Simulation summary

We ran harmonic transition-state theory on RPBE//rev-vdW-DF2 on Ru–ring bond cleavage in adsorbed Ru(cyclo[C(CH2CH3)CCHCHCH]) on Ru(10-15), giving Ru* and cyclo[C(CH2CH3)CCHCHCH]* (remark: no saddle, and the path may rise further) and found that its log10 k_fwd (s⁻¹) at 200 °C is 7.5, its log10 k_fwd (s⁻¹) at 300 °C is 8.5, its log10 k_fwd (s⁻¹) at 400 °C is 9.2 and its 300 °C reverse rate constant per site at unit coverages, log10(k/s⁻¹) is 10.8.
We ran harmonic transition-state theory on r2SCAN+rVV10//rev-vdW-DF2 on the reaction Mo(C6H6)* → Mo(cyclo[CCHCHCHCHCH])* + H* on Mo(321) (remark: the same calculation in rev-vdW-DF2 missed its lab check on barriers; the barrier may be far too high, as the path may not begin at the reactant's lowest pose) and found that its log10 k_fwd (s⁻¹) at 200 °C is 3.0, its log10 k_fwd (s⁻¹) at 300 °C is 4.9, its log10 k_fwd (s⁻¹) at 400 °C is 6.2 and its 300 °C reverse rate constant per site at unit coverages, log10(k/s⁻¹) is 0.0.
We ran harmonic transition-state theory on rev-vdW-DF2 on N2* → 2 N* on Cl-precovered Rh(111) (7.0 Cl/nm²) (periodic surface cell of 1.01 square nanometres) (remark: this method missed its lab check on clean surfaces' barriers; the layer rearranges into a higher form than its reference, and a lower one may exist) and found that its log10 k_fwd (s⁻¹) at 200 °C is -24.5, its log10 k_fwd (s⁻¹) at 300 °C is -18.6, its log10 k_fwd (s⁻¹) at 400 °C is -14.5, its 300 °C reverse rate constant per site at unit coverages, log10(k/s⁻¹) is -5.1 and its base-10 logarithm of the reaction probability per incident gas molecule at 300 °C, if not blocked by the layer is -30.9.